crystal & space group & system & functional & remark & result \\
\hline
clean (101)-oriented anatase-type TiO$_2$ surface & - & C atom (bonded to O and Co; one of 2 alike) of intact adsorbed CoCp(CO)2, surface coverage 0.86 nm⁻² & r²SCAN ΔSCF on r²SCAN+rVV10 geometries & not checked against measurements & initial-state part of the C 1s shift (relative to C bonded to O and Co in gaseous CoCp(CO)2) 0.86 eV \\
rhombohedral LaAlO3 & R-3c & Mn on Al's site, net spin 3 μB at charge +1 and 4 μB at charge 0 & HSE06 & - & total mass-weighted distortion ΔQ (+1/0) 3.02 amu^½ Å; largest atomic displacement between the +1 and 0 charge states 0.19 Å \\
gaseous Ga(allyl)Me & - & name: (allyl)(methyl)gallium & G0W0@ωB97X-D3(BJ)//ωB97X-D3(BJ) & not checked against measurements & BE of occupied level 7 (levels counted from the highest, degeneracies grouped) 13.2 eV; BE of occupied level 8 (levels counted from the highest, degeneracies grouped) 13.6 eV; BE of occupied level 9 (levels counted from the highest, degeneracies grouped) 13.9 eV; BE of occupied level 10 (levels counted from the highest, degeneracies grouped) 14.6 eV; BE of occupied level 11 (levels counted from the highest, degeneracies grouped) 15.9 eV; BE of occupied level 12 (levels counted from the highest, degeneracies grouped) 18.4 eV \\
elementary step CCHCHCHO* + * → CHCHCHC* + O* on Pt(111) & - & - & rev-vdW-DF2 & - & breaking C-O bond distance at the TS 2.26 Å; TS imaginary mode frequency with a frozen slab (absolute value) 256 cm^-1; q$_{Bader}$(ads) at the TS -0.70 e; ZPE correction to E$_a$,fwd -0.05 eV \\
zircon-type ZrSiO$_4$ & - & silicon-site manganese (MnSi) & HSE06 & less sure for a partly filled d or f shell; the host's gap may be too narrow; this method missed its lab check & E(1+/0) - E$_{VBM}$ 1.78 eV; E$_{CBM}$ - E(1+/0) 4.68 eV; E(0/1-) - E$_{VBM}$ 2.92 eV; E$_{CBM}$ - E(0/1-) 3.53 eV; E(1-/2-) - E$_{VBM}$ 4.28 eV; E$_{CBM}$ - E(1-/2-) 2.18 eV \\
atomic Cl on Si-terminated IrSi(011) (b < a < c setting) with 7.6 Si per nm² preadsorbed & - & simulation cell of 1.57 nm² in the surface plane & optB88-vdW//rev-vdW-DF2 & the same calculation in rev-vdW-DF2 missed its lab check on clean surfaces; the surface itself rearranges & adsorption energy, with more negative values meaning stronger binding -3.65 eV; change in adsorbate binding energy from the clean surface (positive = weakened, negative = strengthened) -0.05 eV \\
transition state of the gas-phase ligand exchange Rh(C2H4)2(acac) + Si2H6 → RhH(C2H4)2 + CH3C(O)CHC(CH3)OSiH2SiH3 & - & singlet path; acac: acetylacetonate & ωB97X-D3(BJ) & - & Rh···O separation in the bond undergoing cleavage 2.11 Å; Mayer bond order (MBO) of the Rh–O bond being broken 0.39; Si···H separation in the bond undergoing cleavage 1.59 Å; Mayer bond order (MBO) of the Si–H bond being broken 0.59; forming Rh–H bond length 1.73 Å; Mayer's bond order for the nascent rhodium-hydrogen bond 0.35 \\
the intermediate in the aqueous cleavage of the Si-N bond of Si(NHSiH3)2(NH2)-NH2 (a cluster model of silicon nitride) by H2F3⁻ & - & 3 further explicit waters, etchant at 1 mol/L, associative path; at this point: adduct & B3LYP-D4/C-PCM & - & length of the Si–N bond to the leaving group 1.991 Å; interatomic distance between Si and F in the new bond 1.740 Å; entering group–reaction centre–leaving group bond angle 180 degrees \\
a free-standing (10-10) film of 6 cation layers cut from wurtzite (P63mc) AlN & - & 3×2 cell, bare, doped with 1 Y for Al per 92 Å² cell, dopants in the second cation layer & LDA on r²SCAN+rVV10 geometries & the same calculation in r2SCAN+rVV10 missed its lab check & Y seg. energy vs. mid-slab position (favourable when negative) -0.310 eV per Y \\
β-Si$_3$N$_4$(0001) with 6.0 NH$_2$/nm² and 6.0 NH/nm² & - & band of the wag of NH2 bonded to Ru and Si (one mode per cell) at the reacting site after the step Ru(dmbd)(CO)3 → Ru(dmbd)(CO)2* + CO (dmbd = 2,3-dimethylbutadiene), lateral cell size 1.5 nm² & r²SCAN+rVV10 & the product may have lower forms & band composition (share of the assigned motion) 65 % \\
clean TiN(100) & - & surface N atom (bonded to 5 Ti, and to C of the adsorbate; level with the adsorbate-free surface's top heavy atom) beside intact adsorbed COS, surface coverage 0.86 nm⁻² & PBEsol ΔSCF on r²SCAN+rVV10 geometries & its lab check passed, but had no case like this & N 1s BE (vs. E$_F$, one-point calibration to experiment) 398.08 eV; binding energy offset of the nitrogen 1s photoemission peak from the substrate's own peak 0.65 eV \\
prereaction complex for the insertion RhCl(CO)$_2$(g) + SiHCl(g) → Rh(SiHCl$_2$)(CO)$_2$(g) & - & singlet spin state & PW6B95-D3(BJ)//ωB97X-D3(BJ) & not checked against measurements & H − H(separated reactants) at 298 K -208.4 kJ/mol \\
Zn2SnO4 (P4122) with W on 12.5% of the Sn sites (1.5×10²¹ cm⁻³) & - & periodic array of neutral dopants, at the undoped r2SCAN lattice, no spin-orbit coupling & r2SCAN & the same calculation in HSE06 missed its lab check; dopant states pin the Fermi level, so the carrier count is an estimate & E$_F$ relative to the VB edge 2.708 eV; upward shift of the absorption onset energy 0.696 eV \\
Zr4Al3 & P6/mmm & randomly placed Zr atoms on Al sites, 6.2 per 100 lattice sites, or 14% of the Al sites & PBEsol & - & typical nearest-neighbor distance d(Al–Al) 2.69 Å; typical shortest Al–Zr distance for each Al atom 2.88 Å; typical nearest-neighbor distance d(Zr–Zr) 2.93 Å \\
Ir in place of one Ti atom 1.1 Å below the Si/Ti-terminated Ti5Si3(0001) surface & - & - & RPBE on rescaled rev-vdW-DF2 geometries & the same calculation in rev-vdW-DF2 missed its lab check on pure metals & substitutional energy of Ir at the Ti site (μ_Ir and μ_Ti from the pure solids) -0.39 eV; E$_{segr}$ from a like site at 3.8 Å depth to this site (negative if exothermic) -0.14 eV \\
surface formed by adsorbing 6.6 HCl per nm² on hydroxylated MgO(111) with 13.1 bridging OH groups per nm² & - & removal of one surface atom as H2O(g), lateral cell area of 0.92 nm² & r²SCAN+rVV10 & not checked against measurements; a rebuilt layer, which a real surface needn't reach; an upper bound & removal energy at the easiest site found, with any ligands taken from the surface 1.48 eV \\
TiAlN$_2$ & I4$_1$/amd & Ar bound to the Ti vacancy, nearest neighbours of Ar: 6 N, 7 Ti, 5 Al, one Al displaced from its lattice site to an Ti site & PBEsol on rescaled r²SCAN geometries & not checked against measurements; the small cell strains the interstitial, raising its energy; the lone vacancy reconstructs, with one Al atom moved from its own site to a site of Ti & binding energy E$_b$ between the vacancy and the Ar interstitial (zero-point vibrations omitted, positive if binding is favourable) 5.04 eV; Ar–vacancy binding energy (relative to interstitial Ar, positive for attraction, with r2SCAN ZPE correction) 5.04 eV \\
added Ni atom in a-Ta$_3$N$_5$ & - & charge q = +3, E$_F$ − E$_{VBM}$ = E$_g$/2, mean of the per-cell minimum-energy sites & DD-PBE0 on r²SCAN geometries & not checked against measurements; a learned potential made the glass & dissolution energy with respect to a free Ni atom -4.41 eV \\
clean (111) surface of iridium & - & C atom (in CO; bonded to O, and to 3 Ir of the surface) of the adsorbed product of the step CCTBA → CO* + C11H10Co2O5* (CCTBA dissociates at its Co-C bond), surface coverage 0.98 nm⁻² & r²SCAN+rVV10 & the product may have lower forms & C-O bond distance 1.19 Å; C–Ir bond length to the surface 2.09 Å; z coordinate relative to the highest non-hydrogen atom of the slab without adsorbate 1.4 Å \\
GaN & - & oxygen-lithium pair (ON–LiGa), N↑ − N↓ equivalent to 2 μB at q = +1 and 1 μB at q = 0 & r2SCAN & one charge would lose its carrier to a band; from an extrapolated curve; such values missed their lab check & relaxation energy in charge state +1, from the equilibrium geometry of charge state 0 0.22 eV; Huang–Rhys factor in charge state +1, starting from the geometry of charge state 0 4.7 \\
monoclinic Hf$_{0.75}$Zr$_{0.25}$O$_2$, space group P21/c, doped with gadolinium (12.5% of cation sites) and containing 3.12% compensating oxygen vacancies & - & no applied stress, one SQS realization with cell contents Hf$_{21}$Zr$_7$Gd$_4$O$_{62}$ & HSE06 on r²SCAN+rVV10 geometries & not checked against measurements & energy relative to the polar orthorhombic Pca2_1 phase -37.8 meV per formula unit \\
one-layer AgBiP$_2$Se$_6$ sheet adopting the CuInP$_2$S$_6$ structure & - & P↑, relaxed from a polar initial configuration & HSE06 on r²SCAN+rVV10 geometries & not checked against measurements & valence band maximum with respect to the top-side vacuum level, at 0.44 of the Γ→K distance -6.112 eV; E$_{CBM}$(K) − E$_{vac}$ (top side) -3.758 eV \\
amorphous ZrF4 & - & reaction Zr(CH3)3* + F* + Al(CH3)3(g) → Zr(CH3)4* + AlF(CH3)2(g) at a top Zr atom (originally bonded to 6 F), 1.39 nm² cell & RPBE//r²SCAN+rVV10 & not checked against measurements; one site of one small amorphous model & energy of reaction for ligand uptake 1.00 eV \\
gaseous NiCl2(AsH3) & - & name: (arsine)dichloronickel & G0W0@ωB97X-D3(BJ)//ωB97X-D3(BJ) & not checked against measurements & BE of occupied level 1 (levels counted from the highest, degeneracies grouped) 9.9 eV; BE of occupied level 2 (levels counted from the highest, degeneracies grouped) 10.3 eV; BE of occupied level 3 (levels counted from the highest, degeneracies grouped) 10.7 eV; BE of occupied level 4 (levels counted from the highest, degeneracies grouped) 10.9 eV; BE of occupied level 5 (levels counted from the highest, degeneracies grouped) 11.1 eV; BE of occupied level 6 (levels counted from the highest, degeneracies grouped) 11.1 eV \\